| Crystal | Symmetry | System | Theory | Result |
|---|---|---|---|---|
| Ga5AlP4Sb2 | Pmm2 | - | HSE | calculated smallest direct gap 1.076 eV |
| AgCuZnSiSe4 | I-4 | +0.5% biaxial strain in the (100) plane | GGA-PBEsol | average volume per atom 22.2 Å³/atom |